First-principles data

| Crystal | Space group | System | Theory | Remark | Result |
|---|---|---|---|---|---|
| CuHf₂N | P6₃/mmc | (101̄0) surface | r²SCAN | - | surface energy 1.72 J/m2 |
| In₃RhMgY | Pmma | (211) surface | r²SCAN | on (211), next to Rh | barrier to splitting adsorbed CH4 in r2SCAN 0.88 eV; barrier to splitting gaseous CH4 in r2SCAN 0.657 eV; transition-state energy for splitting CH4 in r2SCAN 0.66 eV |